Calculated properties

Crystal, Symmetry, Case, Method, Remark, Result
Ca4Au3Sb, I4/mmm, "neutral Sb-on-Au antisite (8-fold site), 32-atom cell, from the pure elements", PET-MAD-S 1.6 (machine-learned potential), -, defect formation energy -0.75 eV
PtSn2VS8, Cm, "2D sheet, 2 layers", DFT (LDA), -, net moment 0.08 μB per atom
Al8Ni4Co3Mn, I4/mmm, -, rVV10, -, net moment 0.04 μB per atom
La6GeTe3S2, C2/m, "(010) surface, 12.9 Å film", DFT (LDA), -, density of states within about 0.2 eV of the Fermi level 0.526 states/eV per atom
CrPSe4, P-1, "neutral selenium-site vacancy (V_Se) (site 2 of 4), 36-atom cell, from the pure elements", DFT-r2SCAN, doubtful: it includes the strain energy of another functional's geometry, defect formation energy 0.89 eV
Zr6PtSb2, P31m, "In substituting for Sb, 1 in 12", DFT-r2SCAN, -, lattice constant a 7.863 Å; lattice constant c 3.702 Å; mean distance from the doped site to its 9 nearest neighbours 3.036 Å; change in volume per atom 0.094 %
Hg2Zn3S2Te3, Imm2, "(100) surface, 8.4 Å film", DFT-HSE06, -, computed band gap 1.48 eV
CrAg2Br6, R-3, "2D sheet, 1 layer", r²SCAN+rVV10, -, work function 6.51 eV
Zn7S5Se2, Imm2, -, DFT-PBEsol, -, computed widest gap near the Fermi level 1.719 eV; computed gap between filled and empty levels 1.719 eV
PdMnTe4, -, "thin film exposing the (010) face, about 8 Å thick ({11-20} on the underlying hexagonal axes), with Fe for the outermost Mn", DFT-HSE06, -, density of states within about 0.2 eV of the Fermi level 0.301 states/eV per atom; spin polarisation near the Fermi level 46.58 %; largest spin moment on one atom 3.799 μB
Al4Pd5Mg, P4/mmm, -, rev-vdW-DF2, -, density of states within about 0.2 eV of the Fermi level 0.351 states/eV per atom
CuNO3, R-3c, "Cd substituting for Cu, 1 in 8", MS1, doubtful: it includes the strain energy of another functional's geometry, substitution energy -0.66 eV
TlNaRb2F6, Fm-3m, "neutral thallium-site vacancy (V_Tl), 40-atom cell", DFT-r2SCAN, -, computed widest gap near the Fermi level 4.221 eV
SnPb5S6, C2/m, "(010) facet, 6.2 Å film", DFT-HSE06, -, computed band gap 0.00 eV
VIrCuGa, -, "(110) film, about 10 Å thick, with Au for the outermost Cu", DFT-HSE06, "doubtful: a missing or small moment may come from starting with too little spin, or none", density of states within about 0.2 eV of the Fermi level 0.474 states/eV per atom
AlTiZrSc, P4/nmm, "(100) facet, 10.4 Å film", DFT-HSE06, -, work function 3.51 eV
OsPuB4, Cmmm, -, DFT-PBEsol, not the ground state, density of states within about 0.4 eV of the Fermi level 0.851 states/eV per atom; spin polarisation near the Fermi level 71.48 %; largest spin moment on one atom 4.122 μB
Al4Cs4AsTe7, P1, far pair, DFT-PBEsol, -, computed widest gap near the Fermi level 1.666 eV; computed gap between filled and empty levels 0.369 eV
Cd4MgS3Te2, I-4m2, -, r²SCAN+D3(BJ)-ATM, -, computed widest gap near the Fermi level 1.405 eV; computed gap between filled and empty levels 1.405 eV
Pt5PdB4, C2, -, MS-B86bl, -, energy of formation -0.23 eV per atom
YMn3Al4O12, Im-3, -, DFT-r2SCAN, not the ground state, largest spin moment on one atom 3.769 μB
AuLa2Ge, P4/mmm, "neutral gold interstitial (Au_i), 32-atom cell", DFT-PBEsol, -, largest shift of a host atom 1.108 Å
Ni5Si, Pmmn, "(001) facet, 9.8 Å film", HSE03, "doubtful: the cells may be in different spin or electronic states, so their differences needn't come from the stated change", density of states within about 0.2 eV of the Fermi level 0.277 states/eV per atom; spin polarisation near the Fermi level -19.94 %; largest spin moment on one atom 0.914 μB
Ru5NbTi4, P4/mmm, -, DFT-r2SCAN, -, energy of formation -0.73 eV per atom
NiCo2VSi5, P3m1, -, DFT-PBEsol, -, elastic constant C33 295.8 GPa; elastic constant C44 72.64 GPa; Poisson's ratio (Hill average) 0.315; longitudinal speed of sound in a polycrystal 7.476 km/s; transverse speed of sound in a polycrystal 3.888 km/s; elastic Debye temperature 554.0 K
Ti2ScLiO6, Pmc21, "neutral oxygen-site vacancy (V_O) (next to 1 Li and 2 Ti), 40-atom cell", DFT-HSE06, -, computed widest gap near the Fermi level 3.554 eV; computed gap between filled and empty levels 1.333 eV
In2CdGeO6, R3, "neutral cadmium-site vacancy (V_Cd), 40-atom cell, from the pure elements", PET-OMat-S (machine-learned potential), -, defect formation energy 4.44 eV
SnTeS4, C2/m, "2D sheet, 3 layers", r²SCAN+D3(BJ), -, computed smallest direct gap 1.072 eV
KCuFCl2, I4/mcm, -, SevenNet-l3i5 (machine-learned potential), without LO-TO splitting, top optical phonon 368 cm⁻¹
AlIn4Sb5, I-4, -, DFT-r2SCAN, -, lattice constant a 10.23 Å; lattice constant c 6.477 Å
FrCs3H4O4, P1, -, DFT-HSE06, -, bulk modulus 12 GPa
Pt7Rh3, C2/m, "(100) facet, 6.9 Å film", SOGGA, doubtful: it includes the strain energy of another functional's geometry, surface energy 2.58 J/m²